DD-PBE0 on HSE06 geometries predicts that Cl on C's site next to interstitial F in 4H-SiC (P63mc) (4H polytype, charge +1, spin 1/2, on the hexagonal site of C, about C1 symmetry, nucleus: C with 4 Si at 1.86 to 1.90 Å, 4.38 Å from the atom with the most spin) has a ¹³C Fermi contact term a of 30.8 MHz, an anisotropic ¹³C HFC A$_{aniso}$ (A∥ = A$_{iso}$ + 2A_aniso) of 0.94 MHz and a local spin population from Voronoi analysis of 0.013 electrons. DD-PBE0 on HSE06 geometries gives zinc on a lattice site in diamond (carbon) (charge +1, spin 3/2, about Td symmetry, nucleus: C with 4 C at 1.50 to 1.55 Å, 1.5 Å from the atom with the most spin, mean of 12 alike) a ¹³C Fermi contact term a of -3.76 MHz, an anisotropic ¹³C HFC A$_{aniso}$ (A∥ = A$_{iso}$ + 2A_aniso) of 1.08 MHz and a local spin population from Voronoi analysis of 0.017 electrons. r2SCAN on HSE06 geometries gives C on Ge's site next to a vacancy of Ge in diamond-cubic Ge (Fd-3m) (at the measured lattice, charge -1, spin 1/2, about Cs symmetry, nucleus: C with 3 Ge at 1.99 to 2.00 Å, part of the defect and with the most spin) (remark: sensitive to the k-mesh; in a test radical the isotropic part was over 25% off the all-electron value) a ¹³C Fermi contact term a of 140 MHz and an anisotropic ¹³C HFC A$_{aniso}$ (A∥ = A$_{iso}$ + 2A_aniso) of 51.7 MHz. HSE gives C on B's site next to C on B's site in BN (F-43m) (charge +1, spin 1/2, about Cs symmetry, nucleus: C with 3 N at 1.45 Å, part of the defect and with the most spin) a ¹³C Fermi contact term a of 220 MHz, an anisotropic ¹³C HFC A$_{aniso}$ (A∥ = A$_{iso}$ + 2A_aniso) of 78.3 MHz, a local spin population from Voronoi analysis of 0.609 electrons, a site-projected net spin of s character (PAW sphere) of 0.043 electrons and a p contribution to the site's PAW-sphere spin magnetisation of 0.410 electrons. HSE predicts that the carbon–fluorine complex (C$_{Al}$–F$_{O}$) in alpha-alumina (charge +3, spin 1/2, about C1 symmetry, nucleus: C with 3 O at 1.29 to 1.30 Å, part of the defect, 2.85 Å from the atom with the most spin) has a ¹³C Fermi contact term a of -0.07 MHz, an anisotropic ¹³C HFC A$_{aniso}$ (A∥ = A$_{iso}$ + 2A_aniso) of 0.81 MHz and a local spin population from Voronoi analysis of 0.001 electrons. DD-PBE0 on HSE06 geometries predicts that C on O's site next to Hf on Zr's site in monoclinic ZrO2 (P21/c) (charge +3, spin 1/2, on the O site with 3 Zr at a mean 2.09 Å, about C1 symmetry, nucleus: C with 2 O at 1.38 to 1.39 Å, 2 Zr at 2.33 to 2.64 Å and 1 Hf at 2.46 Å, part of the defect and with the most spin) has a ¹³C Fermi contact term a of 85.9 MHz, an anisotropic ¹³C HFC A$_{aniso}$ (A∥ = A$_{iso}$ + 2A_aniso) of 56.1 MHz and a local spin population from Voronoi analysis of 0.516 electrons. r2SCAN on HSE06 geometries predicts that the carbon–magnesium complex (C$_{O}$–Mg$_{Hf}$) in ordered Hf$_{0.5}$Zr$_{0.5}$O$_2$ (Pc, #7) (polar orthorhombic phase, Hf and Zr in alternate (001) planes, charge -1, spin 1/2, on the O site with 2 Hf and 1 Zr at a mean 2.11 Å, about C1 symmetry, nucleus: C with 1 O at 1.40 Å, 1 Hf at 2.21 Å, 2 Zr at 2.31 to 2.54 Å and 1 Mg at 2.33 Å, part of the defect and with the most spin) (remark: in a test radical the isotropic part was over 25% off the all-electron value) has a ¹³C Fermi contact term a of 103 MHz and an anisotropic ¹³C HFC A$_{aniso}$ (A∥ = A$_{iso}$ + 2A_aniso) of 60.9 MHz.